Calculated properties

Formula & Space group & Case & Functional & Remark & Result \\
\hline
Rb2TiH6 & Fm-3m & - & r2SCAN & - & net magnetic moment 0.00 μB per atom \\
Th(SO4)(TeO3) & P21/c & - & r2SCAN & - & net magnetic moment 0.00 μB per atom \\
WMoI2Br4 & C2/m, no. 12 & - & r2SCAN+U & - & theoretical band gap 2.57 eV \\
Sm6O8(O2) & C2/m, no. 12 & - & r2SCAN & 4f levels left out & theoretical band gap 4.02 eV \\
Ra2BaWO6 & Fm-3m & - & r2SCANh & - & theoretical band gap 3.94 eV \\
ScTaN2 & P63/mmc & - & r2SCAN & - & density 9.83 g/cm³; cohesive energy 7.26 eV/atom \\
LiWBr5 & C2/m, no. 12 & - & r2SCAN+rVV10 & - & formation energy -0.85 eV per atom \\
tolovkite (IrSbS) & P2_13, no. 198 & start: r²SCAN & GW (G₀W₀@r2SCAN) & - & theoretical band gap 1.93 eV \\